Computed values

1. In2GaAlO6 [Cm], +1.12% shear deformation between [100] and [010]: GGA-PBEsol (remark: doubtful: the differences between the cells may be largely numerical noise or rounding) hole effective mass mh* harmonically averaged over directions 6.914 m_0
2. SrZrO3 (strontium zirconate) [I4/mcm], cell parameters taken from BaZrO3: LDA hole effective mass mh* harmonically averaged over directions 2.096 m_0
3. AsScSe2Te [R3m]: r2SCAN+D3(BJ) hole effective mass mh* harmonically averaged over directions 0.178 m_0
4. HfSi2O6 [C222]: GGA-PBE (remark: doubtful) hole effective mass mh* harmonically averaged over directions 1.984 m_0
5. Y2InGaO6 [P-6m2], (0001) in-plane biaxial strain of +3%: SCAN (remark: doubtful) hole effective mass mh* harmonically averaged over directions 1.082 m_0
6. MgSiN2 [R3m]: rSCAN (remark: doubtful) hole effective mass mh* harmonically averaged over directions 0.959 m_0
7. Ge3Br2I4 [P-3m1]: optB88-vdW hole effective mass mh* harmonically averaged over directions 1.560 m_0, modulus of rigidity (Hill average) 9.12 GPa, polycrystalline Young's modulus (Hill) 23.47 GPa, elastic tensor component C11 39.49 GPa, elastic tensor component C12 13.22 GPa
8. Li2SiO3 (lithium metasilicate) [Cmc2_1], (001) in-plane biaxial strain of -1.2%: GGA-PBEsol hole effective mass mh* harmonically averaged over directions 2.497 m_0, E_strain 1.749 meV/atom, direction-averaged in-plane stress σip (positive for tension) -2.012 GPa
9. Y2HfSiO7 [Cm]: LAK (remark: doubtful) hole effective mass mh* harmonically averaged over directions 1.750 m_0
10. WMoTe4 [P-6m2]: LDA (remark: doubtful) hole effective mass mh* harmonically averaged over directions 1.302 m_0
11. brookite TiO2 [Pbca]: RPBE hole effective mass mh* harmonically averaged over directions 1.499 m_0; vs measured: TiO2 (anatase, I41/amd): hole mass = 0.8 m_e (298 K)
12. Ge4SSe2Te [Cm]: LDA (remark: doubtful) hole effective mass mh* harmonically averaged over directions 0.438 m_0